First-principles data

In6GaAlN8 [Pm] by DFT (PBE) → volume per atom 14.8 Å³ per atom
MoRe3 [Pmm2] by DFT-LDA (remark: doubtful: it includes the strain energy of another functional's geometry) → formation enthalpy 0.13 eV/atom